Simulation summary

A Ga atom (bonded to 5 O at 1.84 to 2.25 Å) in Ga2O3 in the amorphous phase (defect-free quenched configuration #6) was studied in r²SCAN with semicore states (remark: such values missed their lab check; a learned potential made the glass), where its quadrupole coupling C_Q of ⁷¹Ga equals -13.4 MHz.